Crystal & Space group & Functional & Remark & ΔE$_{f}$ [eV/atom] \\
\hline
ordered In0.25Al0.25Ga0.5P & Amm2 & DFT (LDA) & - & -0.38 \\
monoclinic Lu$_{3}$Pd$_{6}$Ag$_{2}$Au & C2/m & MS-B86bl & doubtful: it includes the strain energy of another functional's geometry & -0.80 \\
cubic Ca$_{6}$SnS$_{8}$ & Fm$\bar{3}$m & MS-B86bl & - & -1.81 \\
monoclinic VMoGe$_{4}$ & C2/m & PET-OMat-S (machine-learned potential) & - & -0.13 \\
monoclinic NaScSTe & Cc & DFT (r2SCAN) & - & -1.61 \\
monoclinic Mg$_{8}$Ni$_{3}$Rh & C2/m & DFT (r2SCAN) & - & -0.16 \\
Ge2SSe2Te & P3m1 & DFT (LDA) & - & -0.14 \\
Ga5P4Bi & R3m & MS0 & - & -0.26 \\
monoclinic Cs$_{4}$AuI$_{2}$Cl & P2/m & SevenNet-l3i5+D3(BJ) (machine-learned potential) & - & -1.46 \\
hexagonal CsZnP & P6$_{3}$/mmc & SCAN & - & -0.50 \\
hexagonal Au$_{2}$B & P6$_{3}$/mmc & AM05 & - & 0.46 \\
tetragonal CoAu & P4/nmm & PET-OMat-S (machine-learned potential) & - & 0.12 \\
monoclinic In$_{2}$Ga$_{2}$AsSb$_{2}$P & Pm & hybrid DFT (HSE06) & - & -0.25 \\
orthorhombic ZrRhPtPd & Pmmm & mBEEF & - & -0.97 \\
tetragonal Tl$_{2}$ZnSiTe$_{4}$ & I$\bar{4}$2m & DFT-PBEsol & - & -0.24 \\
rhombohedral Hf$_{2}$InS & R3m & BLYP & - & -0.61 \\